Calculated properties

crystal; theory; remark; distance of closest approach between Re atoms [Å]
symmetrical tilt grain boundary (11-27)[1-100] in hcp rhenium; r²SCAN; may depend on the cell's size; 2.45